the reaction PF2O* → PFO* + F* on Ru(0001) was studied in RPBE//rev-vdW-DF2, where its activation barrier from the adsorbed reactant equals 0.90 eV. the reaction MoCpN(CO)2* → MoCp(CO)2* + N* on Mo(110) was studied in r2SCAN+rVV10//rev-vdW-DF2 (remark: the same calculation in rev-vdW-DF2 missed its lab check; the saddle has no imaginary mode on a rigid slab), where its activation barrier from the adsorbed reactant equals 0.94 eV.